Calculated properties

Task: estimate the r2SCAN meta-GGA result for a (0001)-oriented Cs2 I6 Th1 surface (space group P$\bar{3}$m1) (6.8-Å-thick slab).
Answer: surface energy 0.04 J/m²

Task: estimate the PET-OMAD-S (machine-learned potential) result for Mg4 Pt3 (space group R$\bar{3}$m).
Answer: formation energy -0.71 eV per atom

Q: What does HSEsol give for a (001)-oriented Ca2 N2 Rh1 surface (space group I4/mmm) (12.2-Å-thick slab)?
A: The density of states within about 0.2 eV of the Fermi level is 0.528 states/eV per atom.

Q: What does HSE06 hybrid DFT give for a (11$\bar{2}$0)-oriented Ge4 S4 Sn1 Te1 surface (space group R3m) (5.8-Å-thick slab)?
A: The ionization energy is 4.86 eV.